We ran r2SCAN meta-GGA on InAlP2 (P-4m2) with Cd on 12.5% of the Al sites (1.4×10²¹ cm⁻³) (ordered alloy, periodic array of neutral dopants, at the undoped r2SCAN lattice, no spin-orbit coupling) (remark: not checked against measurements) and found that its number of free holes contributed by each dopant atom is 1.
We ran r2SCAN meta-GGA on SiGe (F-43m) with Zn replacing 3.12% of the Si atoms (7.3×10²⁰ cm⁻³) (chemically ordered alloy, periodic neutral impurities, r2SCAN lattice of the undoped host, spin-orbit coupling neglected) (remark: not checked against measurements) and found that its number of free holes contributed by each dopant atom is 2.